Pd13Se2 in P-1, triclinic | r2SCAN | elastic modulus c45 4.2 GPa | elastic modulus c46 -0.7 GPa | elastic modulus c56 -7.0 GPa
gamma-Co2SiO4 | r²SCAN+U | elastic modulus c11 327 GPa | elastic modulus c12 154 GPa | elastic modulus c44 92.1 GPa